Crystal; Symmetry; System; expt.; Method; Valence band maximum below the vacuum level [eV]
InGaN2; -; slab model of the (11-20) surface, thickness t ≈ 8 Å (ordered-cell indices), Y substitution at the outermost In sites; -; GGA-PBE; 3.6
InSe; R3m; isolated sheet, 3 monolayers; -; PBE+D3(BJ); 5.5
Ga3AlP2As2(11-20) slab; R3m; film 9.8 angstroms in thickness; -; GGA-PBEsol; 5.2
hexagonal Na3Bi(0001) slab; P63/mmc; film 19.3 angstroms in thickness; -; LAK; 2.8
tetradymite-type Sb2SeTe2; R-3m; sheet, 2 layers; -; DFT-LDA; 5.0
zinc-blende ZnSe(110) slab; -; film 6.0 angstroms in thickness; ionisation energy = 6.82 eV ((110) face, photothreshold); GGA-PBEsol; 5.7
Al2GaAs3(100) slab; I-4m2; film 6.0 angstroms in thickness; -; HSE06 hybrid DFT; 5.7
Pb2TeS(110) slab; P4/mmm; film 12.6 angstroms in thickness; -; r2SCAN meta-GGA; 4.5
BiInSe3; P21/m; isolated sheet, 2 monolayers; -; PBE0@PBE; 6.2
Li3AgPCl(11-20) slab; R3m; film 10.6 angstroms in thickness; -; GGA-PBEsol; 4.4
GaAlNP(11-20) slab; P3m1; film 7.0 angstroms in thickness; -; GGA-PBEsol; 5.3
AgAlTe2(11-20) slab; P3m1; film 6.6 angstroms in thickness; -; GGA-PBE; 5.1